First-principles data

GFN1-xTB (tight binding) gives NbMo2WSe8 (space group Pmm2) an atomic volume of 18.9 Å³/atom.